DFT results

| Compound | Space group | Case | Theory | Remark | Result |
|---|---|---|---|---|---|
| Sc-Pt-Ag compound ScPtAg | P4/nmm | - | r2SCAN+SOC | doubtful: it includes the strain energy of another functional's geometry | enthalpy of formation -0.74 eV/atom |
| KIO2F2 | Pca21 | Zr substituting for I, 1 in 4 | r2SCAN | - | a-axis length 7.781 Å; unit-cell edge length b 6.297 Å; lattice constant c 7.830 Å; average bond length at the dopant site (4 nearest neighbors) 2.039 Å; ΔV/V (per-atom volumes) -8.652 % |
| lanthanum cobalt ruthenium germanide (La₂Co₃RuGe₄) | C222 | aluminum replacing cobalt (site 2 of 3), 1 in 9 | PBEsol | - | substitution energy 0.28 eV |
| ScGeTe | P4/nmm | (100) slab, 5.7 Å film | r2SCAN | - | average nearest-neighbour interatomic distance 2.795 Å; slab thickness between the outermost nuclei 4.380 Å; shortest interatomic distance 2.576 Å |
| SrRh2Bi2 | P21/m | (010) surface, 9.5 Å film | rev-vdW-DF2 | doubtful: it includes the strain energy of another functional's geometry | surface formation energy 0.78 J m⁻² |
| Cr-Mn-Ga compound Cr₃MnGa₂ | P4mm | - | PBEsol | - | density of electronic states g(E) within roughly 0.4 eV on either side of the Fermi level 0.793 states/eV per atom |
| lead oxide (Pb₂O₃) | Pnma | (001) slab, 8.8 Å film | HISS | - | calculated minimum direct energy gap 2.255 eV |
| Au-Cu-In compound AuCuIn | I4/mmm | - | PBEsol | - | volume 17.4 Å3/atom |
| Co-Ga-Al compound Co₆GaAl₅ | Cmmm | - | PBEsol | - | density of electronic states g(E) within roughly 0.4 eV on either side of the Fermi level 0.518 states/eV per atom; isotropic shear modulus μ (Hill approximation) 115.9 GPa; Young's modulus (Voigt–Reuss–Hill average) 290.4 GPa; polycrystalline Poisson's ratio ν (Hill average) 0.253; polycrystalline longitudinal elastic wave velocity v_l 7.149 km s⁻¹; shear sound speed (polycrystalline) 4.113 km s⁻¹ |
| SnSi₇C₈ | C2 | germanium replacing carbon (site 1 of 4), 1 in 24 | AM05 | doubtful: it includes the strain energy of another functional's geometry | substitution energy 3.18 eV |
| Ge4SSe2Te | - | Sb substituting for Se (site 1 of 2) in a sheet, 1 in 8 | PBEsol | - | a-axis length 3.943 Å; unit-cell edge length b 8.248 Å; height difference Δz between the highest and lowest atoms 3.128 Å; average bond length at the dopant site (3 nearest neighbors) 2.804 Å; relative variation of the area per atom -0.322 % |
| Ag₂HgSnS₂Se₂ | C2 | - | GW (G₀W₀@HSE06) | - | calculated widest DOS gap near the Fermi level E_F 0.665 eV; calculated energy gap between occupied and unoccupied states 0.665 eV |
| LaPd4Se2 | P42/mnm | - | SCAN | - | density of electronic states g(E) within roughly 0.4 eV on either side of the Fermi level 0.467 states/eV per atom |
| Pt-Cu compound Pt₃Cu₇ | P1̄ | neutral platinum vacancy defect (next to 10 Cu and 2 Pt), 30-atom cell | r2SCAN | - | density of electronic states g(E) within roughly 0.4 eV on either side of the Fermi level 0.418 states/eV per atom |
| hafnium zirconium niobium nitride (Hf₂ZrNbN₄) | Pmm2 | - | HSE03 | - | density of electronic states g(E) within roughly 0.4 eV on either side of the Fermi level 0.287 states/eV per atom |
| tin germanide (SnGe₁₃) | P1 | neutral tin interstitial, 28-atom cell, Sn-rich | optB88-vdW | doubtful: it includes the strain energy of another functional's geometry | formation energy 4.45 eV |
| Lu-Ti-Ir compound LuTi₂Ir₂ | Fmmm | - | r2SCAN | - | bulk modulus B 160 GPa |
| hafnium molybdenum silicide (HfMoSi₄) | P4/mmm | - | r2SCAN | - | a-axis length 3.221 Å; lattice constant c 8.436 Å |
| Ba₂MgSeO₆ | Fm3̄m | (110) slab, 11.2 Å film | LDA | - | electron affinity 4.68 eV |
| magnesium cadmium zinc sulfide (MgCd₂Zn₂S₅) | Cm | (010) slab, 3.9 Å film | HSE06 | - | electron affinity 3.18 eV |
| TaMo₃S₄Te₄ | Pm | iodine replacing tellurium (site 3 of 4), 1 in 8 | rev-vdW-DF2 | doubtful: it includes the strain energy of another functional's geometry | substitution energy -0.43 eV |
| Pd3Ag2Sn | P2/m | - | r2SCAN+SOC | doubtful: it includes the strain energy of another functional's geometry | enthalpy of formation -0.29 eV/atom |
| Cu3AsSe4 | I-42m | I substituting for Se, 1 in 16 | SOGGA11 | - | density of electronic states g(E) within roughly 0.4 eV on either side of the Fermi level 0.449 states/eV per atom |
| La₄AsTe₃ | R3̄m | - | PET-MAD-S 1.6 (machine-learned potential) | without LO-TO splitting | highest optical phonon frequency at Γ 151 cm-1 |
| Ba2Ag2Se3 | P-1 | Ni substituting for Ag (site 2 of 2), 1 in 8 | PBEsol | - | substitution energy 1.05 eV |
| lithium iron phosphide (LiFe₂P₂) | Fmmm | - | PBEsol+SOC | - | density of electronic states g(E) within roughly 0.4 eV on either side of the Fermi level 0.634 states/eV per atom |
| Pd-Au-Cu-Sn compound Pd₂Au₃CuSn₆ | C2/m | - | PBEsol | - | density of electronic states g(E) within roughly 0.4 eV on either side of the Fermi level 0.359 states/eV per atom |
| Ga₄Se₃S | C2/m | - | rVV10 | - | average electron effective mass 0.10 m_0 |
| Cd₅ZnS₂Se₄ | P31m | - | PBEsol | - | m_h* (harmonic average over directions) 0.223 m_0; isotropic shear modulus μ (Hill approximation) 17.30 GPa; Young's modulus (Voigt–Reuss–Hill average) 47.13 GPa; elastic tensor component C11 81.46 GPa; elastic tensor component C12 48.10 GPa |
| TiTaCN | R3m | (11-20) surface, 4.6 Å film | PBEsol | - | surface formation energy 3.38 J m⁻² |
| potassium calcium bromide (KCaBr₃) | R3̄ | (112̄0) slab, 7.6 Å film | WC | - | IP 6.66 eV |
| Pb8Mg2Te5SSe4 | Amm2 | - | PET-OMat-S (machine-learned potential) | - | enthalpy of formation -0.54 eV/atom |